Computed values

| compound | symmetry | case | theory | remark | result |
|---|---|---|---|---|---|
| 4Hb-TaS2 | P63/mmc | vanadium substitutional on Ta (site 1 of 2), sublattice concentration 1/12 | r2SCAN meta-GGA | doubtful: it includes the strain energy of another functional's geometry | substitution energy 0.03 eV |
| ReMo2ZrS8 | Pmm2 | In(Mo) center (site 2 of 2), sublattice concentration 1/4 | HSE06+D3(BJ) | - | density of electronic states g(E) within roughly 0.4 eV on either side of the Fermi level 0.222 states/eV per atom |
| Cu2Zr3Y | P4mm | - | r2SCAN meta-GGA | - | volume per atom 20.4 Å³/atom |
| NbAlSc2O7 | Cm | - | r2SCAN meta-GGA | - | electron effective mass 2.10 mₑ |
| Ba2PdGa2 | C2/m | (001) surface, 10.6 Å film | DFT-LDA | - | density of electronic states g(E) within roughly 0.2 eV on either side of the Fermi level 0.747 states/eV per atom |
| ZnLiBO3 | P-1 | Li(Zn) (q = 0) center (3-fold site), 48-atom supercell, referenced to the pure elements | r²SCAN-L | doubtful: it includes the strain energy of another functional's geometry | formation energy E_f 0.45 eV |
| beta-Ta2N | - | Bi(Ta) center, sublattice concentration 1/18 | HSE06 hybrid DFT | - | density of electronic states g(E) within roughly 0.4 eV on either side of the Fermi level 0.311 states/eV per atom |
| Bi3SbS6(100) slab | Cmc21 | thickness t = 10.9 Å | N12 | doubtful: it includes the strain energy of another functional's geometry | γ_surf 0.00 J/m2 |
| IrTiSc | P31m | W(Ti) center, sublattice concentration 1/9 | r2SCAN meta-GGA | - | cell length a 6.521 angstrom; cell parameter along the c axis 4.389 angstrom; mean dopant–neighbour distance over the 2 closest atoms 2.503 angstrom; relative change in volume per atom -0.152 % |
| Hf3Co2Ge4 | C2/m | Ga(Ge) center (3-fold site), sublattice concentration 1/16 | r²SCAN+rVV10 | doubtful: the cells may be in different spin or electronic states, so their differences needn't come from the stated change | density of electronic states g(E) within roughly 0.4 eV on either side of the Fermi level 0.378 states/eV per atom; cell spin magnetic moment 6.785 Bohr magnetons |
| GaZn4Zr5(110) slab | P4/mmm | thickness t = 6.5 Å | HSE06 hybrid DFT | - | work function 3.81 eV |
| WCoPt2 | I4/mmm | Zr substituting for W, 1 in 9 | r2SCAN meta-GGA | - | density of electronic states g(E) within roughly 0.4 eV on either side of the Fermi level 0.864 states/eV per atom; spin polarization near EF -36.61 %; cell spin magnetic moment 13.58 Bohr magnetons; largest local spin magnetic moment μ_spin 1.764 Bohr magnetons |
| Al4CuAg3La2 | P-4m2 | Ga(Al) center (site 2 of 3), 25% Ga-doped | AM05 | - | density of electronic states g(E) within roughly 0.4 eV on either side of the Fermi level 0.635 states/eV per atom |
| Ni3Cs2S4(110) slab | Fmmm | thickness t = 5.0 Å | HISS | - | largest local spin magnetic moment μ_spin 0.843 Bohr magnetons |
| CrNb4N5(100) slab | I4/m | thickness t = 6.9 Å | DFT (PBEsol) | doubtful: the result may have an error that comes from the set-up or the analysis | largest local spin magnetic moment μ_spin 2.622 Bohr magnetons |
| TiZr5N | Cm | - | DFT (PBEsol) | - | volume per atom 19.1 Å³/atom |